Calculated properties

We ran r2SCAN+rVV10 on rock salt Al0.67Sc0.33N with Zn on 8.33% of the cation sites and Hf on 8.33% of the cation sites (stress-free, one quasi-random Al24Sc16Hf4Zn4N48 cell) and found that its Hf effective coordination number is 5.9, its average bond length of Hf is 2.161 angstrom, its N effective coordination number is 5.7 and its average bond length of N is 2.125 angstrom.
When the gas-phase dissociative electron attachment e⁻ + NbF4(OtBu) → NbF3(OtBu)⁻ + F is calculated with ωB97M-V//ωB97X-D3(BJ) (remark: not checked against measurements), the thermochemical threshold Eth(0 K) is 4.11 eV.
When tetragonal ZrO2:Mg,Nb (P42/nmc, 6.25% Mg and 12.5% Nb relative to all cations) (σ = 0, single SQS configuration, Zr26Nb4Mg2O64) is calculated with HSE06 on r2SCAN+rVV10 geometries (remark: the same calculation in r2SCAN+rVV10 missed its lab check), the energy relative to the polar o-phase (Pca2_1) is 22.5 meV per formula unit.
When vacancy-mediated Na diffusion in VN (P-6m2) (substituting for V, as a complex with a vacant V site) is calculated with r²SCAN (remark: a structure wasn't relaxed in its final electronic state), the Q_Bader(Na), lowest-energy state is 0.80 e, the μ(Na) in the lowest-energy state is 0 Bohr magnetons, the defect-induced volume change upon relaxation, lowest-energy state is 2.3 Å3, the closest Na-N contact in the lowest-energy structure is 2.12 angstrom and the closest Na-V contact in the lowest-energy structure is 2.61 angstrom.
We ran r²SCAN on NbAl3 (I4/mmm) (D022 structure, uniaxial tension along [001] at a constant hydrostatic pressure of 8 GPa, all other stress components relaxed, stress and strain measured from the hydrostatic state) (remark: past the first instability in r2SCAN) and found that its d_min(Nb–Al) at peak stress (neighbor pairs of the unstrained lattice) is 2.6 angstrom, its length of the longest original Nb–Al bond at the stress maximum is 3.25 angstrom, its min. Al-Al distance at max. stress (neighbors defined at zero strain) is 2.6 angstrom and its longest Al–Al bond length at peak stress (bonds as defined in the unstrained crystal) is 3.25 angstrom.
When the reaction La-O + H2 → La-H + H-O of one molecule with one La-O bond in a-La2Si2O7 (minimum from a search over such bonds) is calculated with rev-vdW-DF2 on r2SCAN+rVV10 geometries (remark: barely checked against measurements; a learned potential made the glass; probably about 0.2 eV too low, to judge by coupled cluster on molecules; the search is unsure in glasses with a metal; the attacked bond doesn't fully break), the transition-state energy relative to the gas-phase molecule and pristine glass is 0.42 eV.
When an N atom (bonded to 1 H at 1.01 Å, 1 Al at 1.91 Å and 2 Ga at 1.97 Å; bonded to the added H; 6.1 Å into the Al0.25Ga0.75N from the interface at the N face (000-1) of Al0.25Ga0.75N) at interstitial H (charge +1; 5.1 Å into the Al0.25Ga0.75N from the interface at the N face (000-1) of Al0.25Ga0.75N) in a stack of SiO2 on polar Al0.25Ga0.75N surfaces is calculated with PBEsol ΔSCF on HSE06 geometries (remark: atoms' shifts narrowly missed their lab check; one small model of the interface), the N 1s XPS peak shift towards higher binding energy from the mean peak position inside defect-free Al0.25Ga0.75N is 1.09 eV, the initial-state component of the N 1s binding-energy shift, referenced to the average peak position inside the pristine Al0.25Ga0.75N is 0.70 eV and the contribution of final-state effects to the nitrogen 1s XPS peak shift from the mean position inside the Al0.25Ga0.75N without the defect is 0.39 eV.
We ran HSE06-D3(BJ)//r2SCAN+rVV10 with a CCSD(T) cluster correction on the etch step (*Si)SiH2Cl + HF(g) + H2O(g) → *SiH + H2O(g) + SiH2ClF(g) (HF breaking the last Si-Si back bond, with H2O as the proton's relay) on Si(111), with one H on each top Si atom (1.15 nm² cell) (remark: r2SCAN+rVV10 missed its lab check on barriers) and found that its ETS (relative to separated reactants) is 0.69 eV.
We ran RPBE on a Sn monomer on Au(100) (remark: the same calculation in r2SCAN+rVV10 missed its lab check on barriers) and found that its hopping barrier along the easiest diffusion direction is 0.636 eV.
When an As atom (in AsH2; bonded to 2 H, and to Si of the surface) of reacted AsH3 (split into AsH2 (on Si) and H (on Si)) on clean p(2×2)-reconstructed Si0.5Ge0.5(100) surface with asymmetric dimers (coverage 0.82 × 10¹⁴ cm⁻²) is calculated with HSE06 ΔSCF on r2SCAN+rVV10 geometries (remark: not checked against measurements; one random arrangement of the alloy; other products may be lower), the As 3d5/2 core-level shift with respect to As bound to 3 H atoms in gaseous AsH3 is -2.71 eV.
When the silver-containing Σ = 7 (321)[-111] symmetrical tilt boundary in face-centred cubic Rh (segregant areal density 1.23 nm^-2) is calculated with r²SCAN (remark: this method missed its lab check), the minimum segregation energy over all sites, relative to the most stable bulk Rh site (negative if bound) is -0.30 eV.
We ran LAK ΔSCF on r2SCAN geometries on an O atom (bonded to 3 Hf at 1.98 to 2.45 Å; 2.7 Å from the defect's centre; 2.6 Å into the amorphous HfO2 from the electrode's outer plane) at a Ti vacancy (in the electrode's outer plane against the amorphous HfO2) in a stack of a-HfO2/a-SiO2 between TiN(001) electrodes with 1.7 extra O atoms per nm² (remark: atoms' shifts narrowly missed their lab check; one small model of the interface; the stack has a lower, rebuilt form; the shift's zero is unsure by a few tenths of an eV) and found that its O 1s XPS chemical shift from the mean binding energy 3–5.5 Å from the metal electrode in defect-free amorphous HfO2 is -0.94 eV.
When an O atom (neighbours Zn at 1.96 Å (which has 4 O), Zn at 2.00 Å (5 O), In at 2.10 Å (5 O), In at 2.47 Å (6 O)) in a-In-Zn-O (cation ratio In:Zn = 1:3) (non-defective cell, melt-quench realization 7, spectrum broadened by 1 eV, photon energies calibrated using the experimental ZnO peak) is calculated with r2SCAN with half a core hole (remark: not checked against measurements; a learned potential made the glass), the O K-edge absorption cross section at the 1st of 3 peaks is 1.11 Mb, the maximum cross-section σ_max of O K-edge absorption peak 2 of 3 is 1.12 Mb and the σ_peak (O K-edge XAS, peak 3 of 3) is 0.51 Mb.
We ran r2SCAN with semicore states on an O atom (bonded to 3 In at 1.97 to 2.20 Å) in a-In–Ga–Zn–O with cation ratio In:Ga:Zn = 10:1:1 (melt-quench model no. 5, without defects) (remark: such values missed their lab check; a learned potential made the glass) and found that its ¹⁷O quadrupole coupling constant (C_Q) is 3.72 MHz.
We ran LAK on r2SCAN geometries on an O atom (neighbours Ga at 1.86 Å (which has 3 O), In at 2.13 Å (6 O), In at 2.17 Å (6 O); 2.97 Å from the defect) at an O vacancy holding one H (charge 0; as H on metal; the missing O was bonded to 2 In and 1 Ga; nearest metals Ga at 2.0 Å, In at 2.0 Å, In at 2.1 Å, In at 3.7 Å and Ga at 3.7 Å) in amorphous In-Ga oxide (In:Ga = 1:1) (remark: a learned potential made the glass; it may ionize in a larger cell; this form is never the stable one in HSE06) and found that its spin-up minus spin-down s-electron count in the atomic PAW sphere is 0.008 electrons and its p-orbital spin population in the atom's PAW sphere is 0.040 electrons.
When the gas-phase protolysis PtH(CH3)2Cp + H2 → PtH2(CH3)Cp + CH4 is calculated with PBE0-D3(BJ)//ωB97X-D3(BJ) (remark: the same calculation in ωB97M-V missed its lab check on activation energies; part of the path wasn't followed, so the barrier may be higher), the enthalpy of activation at 298 K (singlet pathway, from separated reactants) is 172.6 kJ mol⁻¹.